DFT results

Q: What does r2SCAN meta-GGA give for Pb₃HfTi₂O₉ (space group Cmmm, #65) (at a pressure of 4 GPa) (remark: doubtful)?
A: The mh* (harmonic average over directions) is 0.475 m₀.

Q: What does r2SCAN meta-GGA give for CsSbP₂O₈ (space group P3̄, #147) (-0.8% uniaxial strain parallel to [0001]) (remark: doubtful)?
A: The mh* (harmonic average over directions) is 2.376 m₀.